formula  case  theory  remark  result
unpassivated θ-TaN(0001), Ta-terminated  ordered monolayer of the thiol C18H38S (R-SH → RS* + ½ H2, R = octadecyl), packing density 5.38 molecules/nm², 2 per supercell  rev-vdW-DF2  this kind of calculation missed its lab check  monolayer thickness (from the uncoated surface's top atom to the molecules', not counting H) 22.8 Å
CoH(PF3)4/SiH2I2 thermal ALD of CoSi2 (CoH(PF3)4 dosed first) on Co/Si-terminated CoSi2(110)  doses: 10 Pa for 2 s then 100 Pa for 10 s, with 5 s purges  a mean-field microkinetic model on rev-vdW-DF2 (worse than guessing on published processes)  this model missed its lab check; growth from the precursor alone may be false; some by-products' volatility is assumed; no growth of CoSi2; that may be false, as this functional puts deposition too far uphill; not yet steady  net Co growth per cycle (100 °C) 0.0090 atoms/nm²; net Si growth per cycle (100 °C) 0.018 atoms/nm²; net Co growth per cycle (400 °C) 0.015 atoms/nm²; net Si growth per cycle (400 °C) 0.030 atoms/nm²